Simulation summary

## Hf2RuCu in Fm-3m, +1.6% uniaxial strain along [110]
PET-OMAD-S (machine-learned potential) results
volume: 16.7 Å³ per atom

## YScRhNi in F-43m
DFT (PBEsol) results
computed band gap: 0.00 eV